Within r2SCAN+rVV10, a surface C atom (bonded to 3 C, and to O of the adsorbate; level with the adsorbate-free surface's top heavy atom) beside reacted atomic O (turned into OH (with H from the slab, on C)) on fully H-terminated diamond(111), one H per top-layer C (coverage 1.14 per nm²) (remark: other products may be lower) is found to have a bond length C-C of 1.54 Å and a bond length C-O (to the adsorbate) of 1.44 Å.